Computed values

When an O atom (bonded to 1 In and 2 Ga; 2.68 Å from the defect) at an O vacancy (charge +2; the missing O was bonded to 1 In and 2 Ga; nearest metals In at 2.0 Å, Ga at 2.3 Å, Ga at 2.5 Å, Ga at 3.5 Å and Ga at 3.7 Å) in amorphous In-Ga-Zn oxide (In:Ga:Zn = 2:3:1) is calculated with HSE06 on r²SCAN geometries (remark: such values missed their lab check; a learned potential made the glass; includes a lasting rearrangement of the glass), the nuclear quadrupole coupling constant C_Q of ¹⁷O is 3.82 MHz. When an O atom (bonded to 2 In and 2 Zn; 2.53 Å from the defect) at an O vacancy holding one H (charge -1; as H on metal; the missing O was bonded to 1 In, 1 Ga and 2 Zn; nearest metals Ga at 1.8 Å, Zn at 1.8 Å, In at 2.4 Å, Zn at 2.4 Å and Ga at 2.6 Å) in amorphous oxide with a metal composition of In:Ga:Zn = 3:2:1 is calculated with HSE06 on r²SCAN geometries (remark: such values missed their lab check; a learned potential made the glass; it may ionize in a larger cell; metals trap two of the electrons, and in HSE06 such forms are almost never as stable as charge +1), the nuclear quadrupole coupling constant C_Q of ¹⁷O is 2.48 MHz. We ran HSE06 on r²SCAN geometries on an O atom (bonded to 4 In; 2.81 Å from the defect) at interstitial H (charge -1; as H on metal; nearest metals In at 1.8 Å, In at 2.3 Å, In at 2.4 Å, In at 3.6 Å and In at 3.7 Å) in amorphous indium zinc oxide with an atomic In:Zn ratio of 5:1 (remark: such values missed their lab check; a learned potential made the glass; usually not the lowest form at this charge; includes a lasting rearrangement of the glass) and found that its nuclear quadrupole coupling constant C_Q of ¹⁷O is 1.98 MHz. When an O atom (bonded to 4 In at 2.19 to 2.28 Å) in amorphous oxide with a metal composition of In:Ga:Zn = 4:1:1 (pristine structure from quench run 5) is calculated with r2SCAN (remark: such values missed their lab check; a learned potential made the glass; the sign means little, as η is near 1), the nuclear quadrupole coupling constant C_Q of ¹⁷O is 2.18 MHz and the quadrupolar asymmetry parameter η<sub>Q</sub> is 0.94. When an O atom (bonded to 1 In and 2 Ga at 1.90 to 2.15 Å) in amorphous indium gallium oxide with an atomic In:Ga ratio of 1:2 (pristine structure from quench run 5) is calculated with HSE06 on r²SCAN geometries (remark: such values missed their lab check; a learned potential made the glass), the nuclear quadrupole coupling constant C_Q of ¹⁷O is 3.20 MHz. We ran HSE06 on r²SCAN geometries on an O atom (bonded to 1 In and 2 Ga at 1.85 to 2.08 Å) in amorphous indium gallium oxide with an atomic In:Ga ratio of 1:5 (pristine structure from quench run 6) (remark: such values missed their lab check; a learned potential made the glass) and found that its nuclear quadrupole coupling constant C_Q of ¹⁷O is 5.68 MHz. We ran HSE06 on r²SCAN geometries on an O atom (bonded to 1 In, 1 Ga and 2 Zn; 2.59 Å from the defect) at interstitial H (charge -1; as H on metal; nearest metals Ga at 1.6 Å, Zn at 2.6 Å, Ga at 2.8 Å, Zn at 2.9 Å and In at 3.0 Å) in amorphous oxide with a metal composition of In:Ga:Zn = 1:2:1 (remark: such values missed their lab check; a learned potential made the glass; usually not the lowest form at this charge; includes a lasting rearrangement of the glass; the sign means little, as η is near 1) and found that its nuclear quadrupole coupling constant C_Q of ¹⁷O is 2.69 MHz. We ran r2SCAN on an O atom (bonded to 3 Ga; 2.15 Å from the defect) at interstitial H (charge -1; as a hydroxyl; nearest metals Ga at 2.4 Å, Ga at 2.5 Å, Zn at 2.8 Å, Ga at 2.9 Å and Ga at 3.0 Å) in amorphous gallium zinc oxide with an atomic Ga:Zn ratio of 5:1 (remark: such values missed their lab check; a learned potential made the glass; metals trap two of the electrons; includes a lasting rearrangement of the glass) and found that its nuclear quadrupole coupling constant C_Q of ¹⁷O is 4.99 MHz and its quadrupolar asymmetry parameter η<sub>Q</sub> is 0.14.